Calculated properties

With SevenNet-l3i5 (machine-learned potential), we obtain for Ba4Mg2P3Cl3 [C2/m] a compression modulus of 27 GPa. Calculations on tetragonal Ga$_2$Al$_2$NSb$_3$ [P-4m2] with MACE-MPA-0 (machine-learned potential) (remark: doubtful: it relaxed to a cell whose proportions differ from the given one's by over 8%) yield a compression modulus of 56 GPa. With PET-MAD-S 1.6+D3(BJ) (machine-learned potential), we obtain for cubic HfNF [F-43m] a compression modulus of 233 GPa. With MACE-MPA-0 (machine-learned potential), we obtain for orthorhombic SrPbSn$_2$O$_6$ [Amm2] a compression modulus of 123 GPa. Calculations on SiGe [R-3m] with MACE-MPA-0 (machine-learned potential) yield a compression modulus of 78 GPa. Calculations on orthorhombic Pb$_2$ZrTiO$_6$ [Pmm2] with MACE-MPA-0 (machine-learned potential) (remark: doubtful: it relaxed to a cell whose proportions differ from the given one's by over 8%) yield a compression modulus of 64 GPa. Measurements on PbZr0.5Ti0.5O3 (alloy) find a bulk modulus of 76 GPa (ceramic, sample possibly porous). With PBEsol, we obtain for monoclinic Sc$_2$In$_2$AlN$_5$ [Cm] a compression modulus of 200 GPa. With MACE-MPA-0 (machine-learned potential), we obtain for tetragonal SrSbNO$_2$ [I4/mcm] a compression modulus of 136 GPa. With PET-OMat-S (machine-learned potential), we obtain for HfZr2N3 [Cmmm] a compression modulus of 244 GPa. Calculations on beta-GaN with PET-MAD-S 1.6 (machine-learned potential) yield a compression modulus of 189 GPa. Experiment gives GaN (wurtzite, P63mc) a bulk modulus of 187 GPa (bulk material, high-pressure X-ray diffraction). With SevenNet-l3i5 (machine-learned potential), we obtain for monoclinic CoZn$_2$O$_3$ [Cm] a compression modulus of 118 GPa. With SevenNet-l3i5 (machine-learned potential), we obtain for triclinic Ge$_5$SSe$_2$Te$_2$ [P1] a compression modulus of 28 GPa. Calculations on rhombohedral Ru$_2$CoPtSi$_8$ [R3m] with PET-OMat-S (machine-learned potential) yield a compression modulus of 161 GPa. With SevenNet-0+D3(BJ) (machine-learned potential), we obtain for monoclinic Y$_2$GeSiO$_7$ [Cm] a compression modulus of 129 GPa. Calculations on trigonal CuZnO$_2$ [P3m1] with MACE-MPA-0 (machine-learned potential) yield a compression modulus of 126 GPa. Calculations on monoclinic MgMnSeTe [Pm] with PET-OMat-S (machine-learned potential) yield a compression modulus of 55 GPa. Calculations on Cu with LDA yield a compression modulus of 186 GPa. Experiment gives it a bulk modulus of 138 GPa (293 K). Calculations on cubic ZnCdAl$_4$O$_8$ [F-43m] with MACE-MPA-0 (machine-learned potential) yield a compression modulus of 175 GPa. With PET-OMat-S (machine-learned potential), we obtain for orthorhombic MnFe$_2$Pt$_2$Ni$_7$ [Pmmm] a compression modulus of 172 GPa. Calculations on tetragonal Sr$_3$TiO$_5$ [I4/mcm] with rigid-ion Morse (force field) yield a compression modulus of 62 GPa. With MACE-MPA-0+D3(BJ) (machine-learned potential), we obtain for orthorhombic ZrTeO$_4$ [Cmmm] a compression modulus of 173 GPa. With PET-MAD-S 1.6 (machine-learned potential), we obtain for monoclinic Pb$_3$Ge$_5$ [Cm] a compression modulus of 48 GPa. With PBE+D3(BJ), we obtain for In3GaSe3S [P3m1] a compression modulus of 29 GPa. With PET-OMat-S+D3(BJ) (machine-learned potential), we obtain for In3P2As [Imm2] a compression modulus of 61 GPa.